Simulation summary

Compound; Space group; System; Method; Remark; Equilibrium activation energy of diffusion by Hf vacancies, from its most stable site (Hf-rich) [eV]; Equilibrium activation energy of diffusion by Hf vacancies, from its most stable site (B-rich) [eV]
HfB₂; P6/mmm, hexagonal; chromium impurity atoms dissolved, rich limits from the elemental reference phases or the onset of spontaneous vacancy formation, neglecting secondary compound phases; optB86b-vdW on r²SCAN geometries; "the same calculation in r2SCAN missed its lab check; may not be converged with the cell's size; this route is in doubt"; 10.00; 6.87